1. Zr2Ti3CrN6 in P-1, Hf substituting for Zr, 1 in 4: r2SCAN a 3.085 Å, lattice parameter b 5.301 Å, c 8.092 Å, average bond length at the dopant site (6 nearest neighbors) 2.207 Å, volumetric strain based on volume per atom -0.287 %
2. cubic TiCu$_3$ in No. 221: r2SCAN a 3.741 Å, ρ$_{calc}$ 7.565 g/cc, average nearest-neighbor distance 2.645 Å, average distance between Cu and its 12 nearest neighbours 2.645 Å
3. rhombohedral NaF$_3$ in No. 166, oxygen atom occupying a fluorine lattice site (4-fold site), site fraction 1/24: r2SCAN a 3.617 Å, c 15.99 Å, average distance from the dopant site to its nearest neighbor 1.367 Å, volumetric strain based on volume per atom 1.391 %
4. orthorhombic ZrI$_2$Cl in No. 38, tellurium atom occupying an iodine lattice site (site 2 of 3), site fraction 1/16: r2SCAN+D3(BJ) a 6.385 Å, lattice parameter b 12.33 Å, c 7.324 Å, average bond length at the dopant site (2 nearest neighbors) 2.774 Å, volumetric strain based on volume per atom -0.516 %
5. AgZn3InS5 in P1, Bi substituting for S (site 2 of 10), 1 in 20: HSE06 a 6.535 Å, lattice parameter b 6.814 Å, c 10.57 Å, average bond length at the dopant site (4 nearest neighbors) 2.684 Å, volumetric strain based on volume per atom 2.324 %
6. trigonal NbMoSeTe$_3$ in No. 156, antimony atom occupying a niobium lattice site, site fraction 1/4: r2SCAN+rVV10 a 3.608 Å, c 13.86 Å, average bond length at the dopant site (6 nearest neighbors) 2.872 Å, volumetric strain based on volume per atom 2.626 %
7. Ta3WCu4Al4 in Cm, Ti substituting for Ta (next to 7 Al, 5 Cu, 1 Ta and 3 W), 1 in 9: r2SCAN a 8.463 Å, lattice parameter b 5.004 Å, c 7.982 Å, average bond length at the dopant site (16 nearest neighbors) 2.920 Å, volumetric strain based on volume per atom -0.018 %
8. C15 NbCo$_2$, lead atom occupying a niobium lattice site, site fraction 1/8: r2SCAN a 6.705 Å, average bond length at the dopant site (16 nearest neighbors) 2.867 Å, volumetric strain based on volume per atom 1.374 %
9. tetragonal K$_2$CdGeO$_4$ in No. 82, gallium atom occupying a germanium lattice site, site fraction 1/4: r2SCAN a 5.958 Å, c 7.448 Å, average bond length at the dopant site (4 nearest neighbors) 1.842 Å, volumetric strain based on volume per atom -0.294 %
10. tetragonal HfTi$_3$N$_4$ in No. 139, boron atom occupying a nitrogen lattice site (next to 1 Hf and 5 Ti), site fraction 1/16: r2SCAN a 4.339 Å, c 8.677 Å, average bond length at the dopant site (6 nearest neighbors) 2.162 Å, volumetric strain based on volume per atom 1.034 %
11. monoclinic Sr$_2$CuP$_2$O$_8$ in No. 12, arsenic atom occupying a phosphorus lattice site, site fraction 1/4: PBEsol (remark: not the ground state) a 11.56 Å, lattice parameter b 5.115 Å, c 6.608 Å, average bond length at the dopant site (4 nearest neighbors) 1.699 Å, volumetric strain based on volume per atom 2.036 %
12. tetragonal Ba$_2$TiRuO$_6$ in No. 139: r2SCAN a 5.653 Å, c 7.994 Å
13. tetragonal Ni$_{14}$GaAl in No. 123: r2SCAN a 4.962 Å, c 7.016 Å
14. trigonal HfZr$_3$S$_4$Se$_4$ in No. 156: r2SCAN+D3(BJ) a 7.438 Å, c 6.020 Å
15. monoclinic copper germanium selenide in No. 8, phosphorus atom occupying a germanium lattice site, site fraction 1/5: PBEsol a 6.740 Å, lattice parameter b 11.57 Å, c 4.042 Å, average bond length at the dopant site (4 nearest neighbors) 2.400 Å, volumetric strain based on volume per atom -0.715 %
16. orthorhombic Y$_2$TaPt$_4$Ge$_3$ in No. 21, indium atom occupying a germanium lattice site (5-fold site), site fraction 1/9: PBEsol a 5.847 Å, lattice parameter b 5.823 Å, c 10.95 Å, average bond length at the dopant site (5 nearest neighbors) 2.653 Å, volumetric strain based on volume per atom 1.428 %